Simulation summary

With HISS, we obtain for Ti2AgAu (Pmm2) (3 + 3 superlattice) (remark: doubtful) a volume of 17.5 Å³/atom. Calculations on Hf2Pd2Ni2ZnGa (P-4m2, no. 115) ((1,1) superlattice) with DFT (r2SCAN) yield a volume of 14.9 Å³/atom. With MACE-MPA-0 (machine-learned potential), we obtain for NaCaCl3 (R3c, no. 161) a volume of 27.4 Å³/atom. Calculations on Cs3RbK2BiAs (P3m1, no. 156) ((2,2) superlattice) with DFT (PBEsol) yield a formation energy of -0.34 eV/atom. Calculations on U2AsPS2 (P4/nmm) (2 + 2 superlattice) with PET-OMat-S (machine-learned potential) yield a volume of 19.3 Å³/atom. With DFT (r2SCAN), we obtain for a 2D slab of WSTe (parallel bilayer, S-on-W stacking) (remark: doubtful) an ionization potential of 3.14 eV. Calculations on V3Cr3Sn2 (R-3, no. 148) ((2,2) superlattice) with SevenNet-0 (machine-learned potential) yield a shear modulus (Hill average) of 35.89 GPa, a Young's modulus (Hill average) of 100.4 GPa, a Poisson's ratio (Hill average) of 0.399, a longitudinal speed of sound in a polycrystal of 5.197 km/s, a transverse speed of sound in a polycrystal of 2.129 km/s and an elastic Debye temperature of 295.4 K. Calculations on CoPdB2 (Pmc2_1, no. 26) ((1,1) superlattice) with DFT (PBEsol) yield a density of states within about 0.4 eV of the Fermi level of 0.497 states/eV per atom, a shear modulus (Hill average) of 90.85 GPa, a Young's modulus (Hill average) of 244.2 GPa, a highest zone-centre vibration of the computed cell of 790.1 cm⁻¹, a Poisson's ratio (Hill average) of 0.344 and a longitudinal speed of sound in a polycrystal of 6.631 km/s.